hydrogen interstitial (H_i) in a-In-Ga-Zn-O with In:Ga:Zn = 2:1:3 (charge -1, with H bonded to Zn at 1.87 Å, In at 1.88 Å, Zn at 2.08 Å, Zn at 2.17 Å, and 2.35 Å from the nearest O) was studied in DFT-r2SCAN (remark: a learned potential made the glass; this method's wavenumbers just missed their lab check), where its highest harmonic wavenumber of H equals 1386 cm-1 and its Bader charge of H equals -0.47 e.

Within DFT-r2SCAN, an O vacancy holding one H in amorphous InGaZnO4 of low density (5.24 g/cm³) (charge -1, with H bonded to Zn at 1.62 Å, Zn at 1.69 Å, and 2.60 Å from the nearest O) (remark: a learned potential made the glass; this method's wavenumbers just missed their lab check) is found to have a highest harmonic wavenumber of H of 1810 cm-1 and a Bader charge of H of -0.44 e.

an O vacancy holding one H in amorphous Ga-Zn oxide (Ga:Zn = 1:1) (charge -1, with H bonded to Zn at 1.60 Å, Zn at 1.92 Å, and 2.51 Å from the nearest O) was studied in DFT-r2SCAN (remark: a learned potential made the glass; this method's wavenumbers just missed their lab check), where its highest harmonic wavenumber of H equals 1628 cm-1 and its Bader charge of H equals -0.43 e.

an O vacancy filled by one H in amorphous In-Ga-Zn oxide, In:Ga:Zn atomic ratio 2:1:1 (charge +1, with H bonded to Zn at 1.70 Å, In at 2.08 Å, In at 2.17 Å, and 2.59 Å from the nearest O) was studied in DFT-r2SCAN (remark: a learned potential made the glass; this method's wavenumbers just missed their lab check), where its highest harmonic wavenumber of H equals 1425 cm-1 and its Bader charge of H equals -0.51 e.